Calculated properties

r²SCAN predicts that interstitial H in amorphous InGaZnO4 (cooled at 3 K/ps) (Fermi level at the conduction band minimum, against ½H2) (remark: a learned potential made the glass; the activation energy is too high, to judge by measurements) has a sample-to-sample standard deviation of the sum of the lowest formation energy and the long-range migration barrier, charge state +1 of 0.05 eV.